Compound, Space group, Case, Theory, Remark, Result
rhombohedral Al3As2InSb2, "R3m, #160", lattice parameters set to InAl3P2Sb2 values, DFT (PBEsol), -, lowest zone-centre optic mode frequency (negative when imaginary) 33.04 cm-1
monoclinic CoInO4, "P2_1/c, #14", lattice parameters set to IrInO4 values, DFT (PBEsol), -, lowest zone-centre optic mode frequency (negative when imaginary) 59.43 cm-1
tetragonal FeNi5PdPt, "P4/mmm, #123", -, DFT (PBEsol), -, lowest zone-centre optic mode frequency (negative when imaginary) 117.3 cm-1
monoclinic S4SnV, "P2/m, #10", -, r2SCAN+D3(BJ), -, lowest zone-centre optic mode frequency (negative when imaginary) -216.2 cm-1
orthorhombic AsPRu4Si2Sr2, "Amm2, #38", -, DFT (PBEsol), -, lowest zone-centre optic mode frequency (negative when imaginary) 120.1 cm-1
monoclinic PtS2SeSn, "C2/m, #12", -, r2SCAN+rVV10, -, lowest zone-centre optic mode frequency (negative when imaginary) 29.44 cm-1
tetragonal F4H2KRb, "I422, #97", -, vdW-DF2, -, lowest zone-centre optic mode frequency (negative when imaginary) 93.33 cm-1
orthorhombic SSe3Sn4, "Pmmm, #47", -, SevenNet-0 (machine-learned potential), -, lowest zone-centre optic mode frequency (negative when imaginary) -109.5 cm-1
wurtzite-stannite Cu2MgSe4Si, -, shear strain of +4.5% between the [010] and [100] directions, r2SCAN meta-GGA, -, "lowest zone-centre optic mode frequency (negative when imaginary) 45.41 cm-1; relative permittivity ε_r (electronic contribution, averaged over directions) 7.066; static refractive index n(0) averaged over directions 2.658"
tetragonal FeRh2Zr3, "P4/mmm, #123", -, DFT (PBEsol), -, lowest zone-centre optic mode frequency (negative when imaginary) 64.47 cm-1
CeSnO4, P4/mmm, "-4.5% biaxial strain in the (001) plane, other dimensions held", r2SCAN meta-GGA, -, lowest zone-centre optic mode frequency (negative when imaginary) -263.0 cm-1
monoclinic AlLaSSe, "Pm, #6", (001) in-plane biaxial strain of +1.6%, r2SCAN meta-GGA, -, lowest zone-centre optic mode frequency (negative when imaginary) 118.3 cm-1
Hf2TaAu, P4/mmm, -, DFT (PBEsol), -, lowest zone-centre optic mode frequency (negative when imaginary) 93.44 cm-1; ab-plane electron-phonon resistivity at 300 K 25.03 μΩ-cm; phonon-limited resistivity along the c axis at 300 K 34.76 μΩ-cm; e-ph coupling constant 0.684; conduction-electron mean free path at 300 K 3.346 nm
orthorhombic AgHg3, "Cmmm, #65", -, HSE06 hybrid DFT, -, lowest zone-centre optic mode frequency (negative when imaginary) 28.24 cm-1
monoclinic Ca5O6V, "C2/m, #12", uniaxial strain ε = +2% along [010], HSE06 hybrid DFT, not the ground state, lowest zone-centre optic mode frequency (negative when imaginary) 180.1 cm-1
tetragonal AlCl5Cs2, "P4/mmm, #123", -, DFT (PBEsol), -, "lowest zone-centre optic mode frequency (negative when imaginary) 48.07 cm-1; relative permittivity ε_r (electronic contribution, averaged over directions) 2.662; static refractive index n(0) averaged over directions 1.632; signed birefringence (n_ε − n_ω) 0.071"